Simulation summary

Crystal & Space group & Method & Result \\
\hline
Ag2AlBO4 & I-4 & Boltzmann equation in r2SCAN & Wigner coherence term as a fraction of the total lattice thermal conductivity at 300 K (r2SCAN, Boltzmann transport) 11.89 %; r2SCAN Boltzmann-transport lattice thermal conductivity anisotropy (highest/lowest direction) at 300 K 1.19; lattice thermal conductivity along the least conductive direction at 300 K (BTE, r2SCAN) 2.63 W/(m·K); average relative linewidth ⟨Γ/ω⟩ at 300 K from the r2SCAN phonon Boltzmann equation 3.44 %; r2SCAN BTE lattice thermal conductivity at 300 K, averaged over x, y and z 2.96 W/(m·K) \\
Ti$_{2}$NbCN$_{2}$ & P6$_{3}$mc & r2SCAN & enthalpy of formation -1.47 eV per atom \\